When tetragonal Sr₂OTe (space group No. 129) is calculated with r²SCAN, the elastic constant C33 is 89.36 GPa, the elastic constant C44 is 16.99 GPa and the Poisson's ratio (Hill average) is 0.326.
When tetragonal Sn₃IrLa (space group No. 107) is calculated with GGA-PBEsol, the elastic constant C33 is 138.5 GPa, the elastic constant C44 is 14.06 GPa, the Poisson's ratio (Hill average) is 0.367, the longitudinal speed of sound in a polycrystal is 3.662 km/s, the transverse speed of sound in a polycrystal is 1.677 km/s and the elastic Debye temperature is 193.3 K.
When hexagonal PdBaP (space group No. 194) is calculated with HSE06, the elastic constant C33 is 113.5 GPa, the elastic constant C44 is 29.56 GPa, the Poisson's ratio (Hill average) is 0.322, the longitudinal speed of sound in a polycrystal is 4.205 km/s, the transverse speed of sound in a polycrystal is 2.156 km/s and the elastic Debye temperature is 248.2 K.
We ran GGA-PBEsol on trigonal Al₂YS₃ (space group No. 164) and found that its elastic constant C33 is 144.5 GPa, its elastic constant C44 is 71.76 GPa, its Poisson's ratio (Hill average) is 0.217, its longitudinal speed of sound in a polycrystal is 6.513 km/s, its transverse speed of sound in a polycrystal is 3.916 km/s and its elastic Debye temperature is 497.0 K.
We ran HSE06 on tetragonal MnNb₄ (space group No. 87) and found that its elastic constant C33 is 295.7 GPa, its elastic constant C44 is 48.71 GPa, its Poisson's ratio (Hill average) is 0.395, its longitudinal speed of sound in a polycrystal is 5.399 km/s, its transverse speed of sound in a polycrystal is 2.254 km/s and its elastic Debye temperature is 298.3 K.
We ran GGA-PBEsol on tetragonal ordered Hf₀.₅Zr₀.₅GeAs (space group No. 99) and found that its elastic constant C33 is 238.6 GPa, its elastic constant C44 is 55.79 GPa, its Poisson's ratio (Hill average) is 0.239, its longitudinal speed of sound in a polycrystal is 5.144 km/s, its transverse speed of sound in a polycrystal is 3.011 km/s and its elastic Debye temperature is 377.9 K.
When trigonal TiHf₂Se₃Te₃ (space group No. 156) is calculated with rVV10, the elastic constant C33 is 42.21 GPa, the elastic constant C44 is 11.86 GPa and the Poisson's ratio (Hill average) is 0.238.
When rhombohedral ScNaSeTe (space group No. 160) is calculated with GGA-PBEsol, the elastic constant C33 is 60.45 GPa, the elastic constant C44 is 23.07 GPa, the Poisson's ratio (Hill average) is 0.243, the longitudinal speed of sound in a polycrystal is 4.038 km/s, the transverse speed of sound in a polycrystal is 2.354 km/s and the elastic Debye temperature is 265.6 K.